{"compound": "BaSr3O4", "space_group": "Cmmm, orthorhombic", "system": "(201) facet", "method": "r2SCAN meta-GGA", "valence band maximum below the vacuum level [eV]": 3.5}
{"compound": "CsAg(NO3)2", "space_group": "C2/m", "method": "r²SCANh", "volume per atom [Å³/atom]": 16}
{"compound": "GaAl4Sb5", "space_group": "R3m, rhombohedral", "system": "window: 150 450", "method": "HSE06 hybrid DFT", "HSE06 differential Raman cross section per unit volume of the most intense peak between 150 and 450 cm⁻¹ [10⁻⁹ per cm and steradian]": 1190.3, "HSE06 Raman efficiency summed over all non-longitudinal modes between 150 and 450 cm⁻¹ [10⁻⁹ per cm and steradian]": 3411.0, "HSE06 peak area of the strongest Raman mode in the 150–450 cm⁻¹ region, normalized to the area of the entire spectrum [%]": 33, "ω_max(Γ) in HSE06 without LO-TO splitting [1/cm]": 335}
{"compound": "Mg2MnPd6", "space_group": "Pnma, orthorhombic", "method": "r2SCAN meta-GGA", "mass per unit volume [g/cm³]": 9.03, "ΔE vs. competing phases [meV atom⁻¹]": 4, "atomization energy per atom [eV atom⁻¹]": 4.01, "electronic DOS g(EF) [per eV per atom]": 0.20}
{"compound": "HfZr4C5", "space_group": "R-3m", "method": "r²SCAN, intrinsic part, bands filled at 300 K", "r2SCAN spin Hall conductivity with spin polarization parallel to the spin current [ħ/e S/cm]": 2, "spin Hall conductivity (r2SCAN) [ħ/e S/cm]": -322}
{"compound": "SrCa3O4", "space_group": "Pm-3m, cubic", "method": "r²SCAN0", "theoretical minimum direct band gap [eV]": 6.11, "mass per unit volume [g/cm³]": 3.88, "ΔE vs. competing phases [meV atom⁻¹]": 45}
{"compound": "InNbO3", "space_group": "R-3", "method": "HSE06 hybrid DFT", "high-frequency relative permittivity": 4.57, "min ω_opt(Γ) [1/cm]": 50, "highest zone-centre phonon wavenumber with the longitudinal-optical (LO) correction [1/cm]": 799}
{"compound": "Y2Ge5", "space_group": "Pmmn", "system": "(112) surface", "method": "r2SCAN meta-GGA", "electron work function [eV]": 3.8}
{"compound": "Mg4Ir7As6", "space_group": "Im-3m", "method": "r2SCAN meta-GGA", "energy width of the hyperbolic regime [eV]": 0.00, "chroma C*": 8, "L*": 75, "CIE a*": -1, "b*": 8, "plasma energy (minimum over polarisation directions) [eV]": 2.78}
{"compound": "TaPt6Zn", "space_group": "P4/mmm, tetragonal", "method": "r2SCAN meta-GGA", "formation energy per atom [eV atom⁻¹]": -0.6}
{"compound": "Mg4Sb2O9", "space_group": "P-3c1, trigonal", "method": "r2SCAN meta-GGA", "r2SCAN-BTE phonon thermal conductivity at 300 K, maximised over all directions [W/(m K)]": 11.30}
{"compound": "MgHg2ZnSe4", "space_group": "I-4, tetragonal", "method": "Boltzmann equation in r²SCAN+rVV10", "off-diagonal fraction κOD/κL at 300 K (BTE, r2SCAN) [%]": 18.00, "κL anisotropy (max/min) at 300 K from the r²SCAN phonon BTE": 1.15, "lowest principal lattice thermal conductivity at 300 K from the phonon Boltzmann equation with r2SCAN force constants [W/(m K)]": 0.58, "mean relative phonon linewidth at 300 K (BTE, r2SCAN) [%]": 5.70, "r²SCAN+rVV10 κl,avg at T = 300 K [W/(m K)]": 0.60}
{"compound": "PdTeBr2", "space_group": "P-1, triclinic", "method": "r²SCAN+rVV10", "incompressibility [GPa]": 24}
{"compound": "AgMn(PO4)2", "space_group": "P21/c, monoclinic", "method": "r²SCAN+U", "Debye velocity vD [km/s]": 3.58, "fastest elastic wave speed in any crystal direction [km/s]": 7.63, "speed of the slowest acoustic mode in its slowest direction [km/s]": 2.34, "acoustic impedance Z (polycrystal) [MRayl]": 24.8, "κ_min (Cahill, 300 K) [W/(m K)]": 1.16}
{"compound": "Mn2VO5", "space_group": "C2/c, monoclinic", "system": "gap: HSE06, wavelength: 193, period: 100, width: 30, height: 300", "method": "Meep, on r²SCAN with the gap of HSE06", "remark": "a lower bound", "wire grid polarizer contrast ratio at 193 nm [dB]": 59.7}
{"compound": "K2GeSe4", "space_group": "P21/c", "method": "derived from AMSET without the carriers' screening of phonons (r²SCAN's bands fitted to HSE06's, with spin-orbit coupling), and from the phonons' Boltzmann equation (r²SCAN+rVV10)", "dimensionless figure of merit at 600 K, optimized over hole concentration, with the phonon thermal conductivity scaled from 300 K": 0.106}
{"compound": "scheelite-type zirconium(IV) silicate", "method": "HSE06 hybrid DFT", "theoretical electronic band gap [eV]": 6.0, "lab value": "ZrSiO4 (body-centred tetragonal, I41/amd): band gap = 6.5 eV (approximate)"}
{"compound": "Hg2ZnS3", "space_group": "Cmc21, orthorhombic", "method": "r²SCAN+rVV10", "mass per unit volume [g/cm³]": 6.70, "ΔE vs. competing phases [meV atom⁻¹]": 32, "atomization energy per atom [eV atom⁻¹]": 2.52}
{"compound": "Cd5Se4S", "space_group": "I-4, tetragonal", "system": "temperature: 300", "method": "r²SCAN+rVV10", "phonon thermal conductivity along the c axis at 300 K from r2SCAN Boltzmann transport calculations [W/(m K)]": 5.32}
{"compound": "Ba4Nb3O12", "space_group": "P63mc, hexagonal", "system": "(0001) facet", "method": "r2SCAN meta-GGA", "surface energy [J/m²]": 0.5}
{"compound": "RbSnTe3", "space_group": "P-1, triclinic", "method": "HSE06 hybrid DFT", "theoretical minimum direct band gap [eV]": 1.38}
{"compound": "Al4Sb3As", "space_group": "P-43m, cubic", "method": "G₀W₀@HSE06 with spin-orbit coupling", "signed inversion gap at the G0W0 level (negative when bands are inverted) [eV]": 1.73, "classification margin from one-shot GW [eV]": 1.73}
{"compound": "Pb4La2O7", "space_group": "P-1, triclinic", "method": "r²SCAN+rVV10", "formation energy per atom [eV atom⁻¹]": -2.2}
{"compound": "Mn2AlSi2", "space_group": "C2/m", "method": "time-dependent r²SCAN", "energy loss at the strongest EEL peak by time-dependent density functional theory [eV]": 20.0}
{"compound": "alpha-zinc(II) chloride", "system": "(110) facet", "method": "r²SCAN+rVV10", "surface energy [J/m²]": 0.4}
{"compound": "In2TiO5 (indium titanate)", "space_group": "Pnma, orthorhombic", "method": "r²SCANh, of the electrons alone, at long wavelengths", "birefringence": 0.120, "RI": 2.159}
{"compound": "Al2O3 (aluminum(III) oxide)", "space_group": "Pna21, orthorhombic", "method": "a fit to the RPA's screening (on r²SCAN's bands)", "screening parameter μ [Å⁻¹]": 1.47}
{"compound": "MgCoZn", "space_group": "Imma, orthorhombic", "method": "r²SCAN+DMFT at 600 K with a fixed double counting", "relative change in resistivity for a tenfold reduction in the assumed scattering rate [%]": 55}
{"compound": "Cd4ZnSe5", "space_group": "I-4, tetragonal", "system": "temperature: 900, bands: hse06, carriers: electrons, doping: 19", "method": "AMSET without the carriers' screening of phonons (r²SCAN's bands fitted to HSE06's, with spin-orbit coupling)", "Seebeck coefficient calculated with AMSET at 900 K and an electron concentration of 10¹⁹ cm⁻³ [μV K⁻¹]": -185, "AMSET-calculated power factor (PF) at 900 K, maximised over electron concentration [μW/(cm K²)]": 4.6, "maximum n-type power factor along the best axis at 900 K (AMSET) [μW/(cm K²)]": 4.6, "ratio of the maximum n-type power factor along the best axis to the worst-axis power factor at the same carrier concentration (AMSET, 900 K)": 1.0, "maximum figure of merit zT under electron doping at 900 K using an assumed lattice thermal conductivity": 0.32}
{"compound": "Rb2NaMnF6", "space_group": "I4/mmm, tetragonal", "method": "r²SCAN+U", "rigidity modulus [GPa]": 27, "modulus of elasticity [GPa]": 67}
{"compound": "TiV2C2", "space_group": "Immm", "method": "r2SCAN meta-GGA", "volume per atom [Å³/atom]": 11}
{"compound": "trirutile cobalt(II) tantalate", "method": "r²SCAN+U", "mass per unit volume [g/cm³]": 8.31, "ΔE vs. competing phases [meV atom⁻¹]": -42}